Computed values

When Mo self-diffusion along the Σ3 (112)[1-10] symmetric tilt grain boundary in bcc Mo is calculated with RPBE (remark: the same calculation in r2SCAN missed its lab check; may depend on the cell's width), the migration energy of the Mo self-interstitial atom (SIA) in the [11̄0] direction is 1.03 eV.